Computed values

InGaZnO4 in a low-density amorphous state at 5.24 g/cm³, 15 O atoms (those within 4 Å of the defect) at an O vacancy with one H 2.3 Å away (charge +1; as H on metal; the missing O was bonded to 1 In, 1 Ga and 1 Zn; the metals nearest to the vacant site are In at 2.1 Å, Zn at 2.4 Å, Ga at 3.3 Å, In at 3.5 Å and Zn at 3.7 Å) / DFT-r2SCAN (remark: not checked against measurements; a learned potential made the glass; includes a lasting rearrangement of the glass; without the cell's charged background, about 0.2 eV higher per unit of positive charge) / mean initial-state O 1s binding-energy shift (relative to the same atoms without the defect): -0.05 eV